Relaxed structures from a DFT study of In on Ge's site next to interstitial H in Ge (Fd-3m); at the measured lattice

They can include metastable forms, forms that only their symmetry keeps from distorting, and reference structures, such as a clean host or a free molecule. Many lattices were held, and may come from another functional. Learned potentials proposed many of the starting structures, and made any amorphous part.

A supercell with the defect (215 Ge, 1 H and 1 In atoms), relaxed in r2SCAN:
217
Lattice="-16.9712 0.0001 0 -0.0001 16.9732 0 0 0 -16.9735" pbc="T T T"
H -0.094 11.226 -16.584
Ge -16.263 0.713 -16.263
Ge -10.607 0.707 -16.263
Ge -4.954 0.71 -16.265
Ge -13.433 3.535 -16.265
Ge -7.796 3.519 -16.263
Ge -2.124 3.537 -16.266
Ge -4.996 6.318 -16.265
Ge -16.268 6.363 -16.269
Ge -10.604 6.361 -16.265
Ge -13.425 9.192 -16.271
Ge -7.778 9.191 -16.266
Ge -10.602 12.024 -16.263
Ge -4.952 12.019 -16.269
Ge -13.422 14.865 -16.269
Ge -7.78 14.854 -16.265
Ge -2.123 14.862 -16.27
Ge -2.233 9.082 -16.175
Ge -16.036 12.251 -16
Ge -12.019 2.124 -14.851
Ge -6.365 2.123 -14.85
Ge -0.708 2.126 -14.851
Ge -9.192 4.95 -14.85
Ge -3.538 4.949 -14.85
Ge -14.85 4.952 -14.855
Ge -6.366 7.777 -14.85
Ge -9.188 10.608 -14.851
Ge -12.013 13.44 -14.85
Ge -6.362 13.437 -14.855
Ge -14.847 16.274 -14.85
Ge -9.19 16.268 -14.851
Ge -12.016 7.779 -14.85
Ge -0.716 7.751 -14.83
Ge -14.762 10.596 -14.763
Ge -3.564 10.6 -14.83
Ge -0.72 13.525 -14.762
Ge -3.536 16.271 -14.849
Ge -13.431 0.709 -13.435
Ge -7.779 0.707 -13.435
Ge -2.124 0.714 -13.432
Ge -16.264 3.536 -13.435
Ge -10.607 3.536 -13.435
Ge -4.953 3.535 -13.435
Ge -2.12 6.344 -13.415
Ge -13.437 6.364 -13.437
Ge -7.78 6.362 -13.435
Ge -16.274 9.191 -13.429
Ge -10.601 9.192 -13.433
Ge -4.971 9.195 -13.415
Ge -13.378 12.03 -13.377
Ge -7.779 12.023 -13.435
Ge -2.124 12.013 -13.429
Ge -16.257 14.91 -13.377
Ge -10.605 14.856 -13.435
Ge -4.951 14.85 -13.437
Ge -14.847 2.124 -12.024
Ge -9.191 2.123 -12.023
Ge -3.539 2.125 -12.021
Ge -0.708 4.937 -12.01
Ge -12.02 4.951 -12.024
Ge -6.363 4.951 -12.023
Ge -14.849 7.778 -12.022
Ge -9.189 7.776 -12.021
Ge -3.537 7.778 -12.023
Ge -11.985 10.603 -11.987
Ge -6.378 10.607 -12.01
Ge -0.705 10.611 -12.012
Ge -14.842 13.445 -12.007
Ge -9.191 13.44 -12.024
Ge -3.537 13.438 -12.022
Ge -12.018 16.269 -12.022
Ge -6.364 16.267 -12.024
Ge -0.712 16.302 -11.987
Ge -16.26 0.724 -10.591
Ge -10.606 0.708 -10.607
Ge -4.953 0.707 -10.609
Ge -13.434 3.535 -10.61
Ge -7.779 3.536 -10.608
Ge -2.125 3.532 -10.601
Ge -16.265 6.36 -10.606
Ge -10.607 6.362 -10.609
Ge -4.952 6.363 -10.608
Ge -13.434 9.19 -10.603
Ge -7.783 9.19 -10.601
Ge -2.125 9.19 -10.605
Ge -16.262 12.025 -10.6
Ge -10.59 12.027 -10.591
Ge -4.955 12.022 -10.606
Ge -13.429 14.858 -10.598
Ge -7.78 14.853 -10.61
Ge -2.125 14.853 -10.603
Ge -12.019 2.123 -9.195
Ge -6.364 2.123 -9.195
Ge -0.709 2.129 -9.194
Ge -14.846 4.948 -9.197
Ge -9.191 4.951 -9.195
Ge -3.538 4.953 -9.194
Ge -12.018 7.775 -9.195
Ge -6.362 7.778 -9.194
Ge -0.706 7.778 -9.194
Ge -14.846 10.608 -9.192
Ge -9.185 10.607 -9.194
Ge -3.537 10.609 -9.194
Ge -12.016 13.441 -9.19
Ge -6.367 13.44 -9.197
Ge -0.708 13.441 -9.192
Ge -14.846 16.272 -9.19
Ge -9.192 16.268 -9.195
Ge -3.54 16.27 -9.195
Ge -13.433 0.708 -7.775
Ge -7.779 0.707 -7.779
Ge -2.126 0.719 -7.791
Ge -16.261 3.525 -7.789
Ge -10.607 3.535 -7.779
Ge -4.952 3.537 -7.779
Ge -13.433 6.359 -7.783
Ge -7.777 6.363 -7.779
Ge -2.124 6.364 -7.779
Ge -16.263 9.19 -7.78
Ge -10.595 9.19 -7.791
Ge -4.951 9.191 -7.779
Ge -13.432 12.023 -7.78
Ge -7.79 12.025 -7.789
Ge -2.125 12.023 -7.78
Ge -16.264 14.855 -7.78
Ge -10.606 14.854 -7.775
Ge -4.956 14.854 -7.783
Ge -14.847 2.123 -6.365
Ge -9.192 2.122 -6.366
Ge -3.539 2.124 -6.368
Ge -12.02 4.949 -6.367
Ge -0.709 4.928 -6.39
Ge -6.363 4.952 -6.366
Ge -14.845 7.774 -6.373
Ge -9.191 7.776 -6.368
Ge -3.531 7.784 -6.36
Ge -11.999 10.607 -6.388
Ge -6.387 10.607 -6.39
Ge -0.709 10.606 -6.371
Ge -14.85 13.437 -6.367
Ge -9.192 13.44 -6.365
Ge -3.541 13.442 -6.373
Ge -12.02 16.267 -6.364
Ge -6.366 16.267 -6.367
Ge -0.708 16.288 -6.388
Ge -16.266 0.709 -4.953
Ge -10.608 0.706 -4.95
Ge -4.955 0.708 -4.954
Ge -7.779 3.536 -4.953
Ge -2.125 3.534 -4.953
Ge -16.263 6.323 -4.991
Ge -10.606 6.36 -4.954
Ge -13.402 9.19 -4.986
Ge -7.781 9.19 -4.953
Ge -16.268 12.018 -4.956
Ge -10.605 12.02 -4.953
Ge -4.992 12.024 -4.99
Ge -13.438 14.849 -4.951
Ge -2.125 14.885 -4.986
Ge -13.434 3.533 -4.95
Ge -4.95 6.365 -4.949
Ge -2.118 9.198 -4.942
Ge -7.782 14.853 -4.95
Ge -0.681 7.733 -3.584
Ge -14.811 10.597 -3.588
Ge -3.581 10.634 -3.584
Ge -0.719 13.475 -3.588
Ge -12.02 2.12 -3.538
Ge -6.366 2.122 -3.541
Ge -0.706 2.124 -3.539
Ge -14.844 4.948 -3.539
Ge -9.192 4.949 -3.541
Ge -3.533 4.953 -3.536
Ge -12.016 7.776 -3.542
Ge -6.361 7.782 -3.536
Ge -9.19 10.609 -3.539
Ge -12.02 13.437 -3.54
Ge -6.367 13.443 -3.539
Ge -14.85 16.267 -3.54
Ge -9.195 16.267 -3.538
Ge -3.539 16.271 -3.542
Ge -16.13 9.079 -2.236
Ge -2.236 12.156 -2.236
Ge -13.437 0.707 -2.122
Ge -7.79 0.715 -2.124
Ge -2.126 0.711 -2.125
Ge -16.264 3.536 -2.123
Ge -10.599 3.524 -2.124
Ge -4.954 3.533 -2.124
Ge -13.404 6.337 -2.119
Ge -7.781 6.361 -2.124
Ge -2.121 6.37 -2.121
Ge -10.603 9.189 -2.125
Ge -4.945 9.195 -2.121
Ge -13.429 12.002 -2.133
Ge -7.779 12.023 -2.123
Ge -10.607 14.85 -2.122
Ge -16.285 14.858 -2.133
Ge -4.978 14.883 -2.119
In -0.971 10.343 -1.019
Ge -14.847 2.125 -0.709
Ge -9.2 2.114 -0.708
Ge -3.538 2.124 -0.708
Ge -12 4.933 -0.708
Ge -6.394 4.921 -0.711
Ge -0.708 4.95 -0.711
Ge -14.809 7.741 -0.711
Ge -3.59 7.725 -0.688
Ge -9.19 7.777 -0.708
Ge -12.008 10.608 -0.707
Ge -6.365 10.607 -0.711
Ge -9.19 13.439 -0.709
Ge -14.819 13.469 -0.746
Ge -3.574 13.477 -0.711
Ge -12.011 16.277 -0.71
Ge -6.382 16.287 -0.708
Ge -0.708 16.279 -0.707
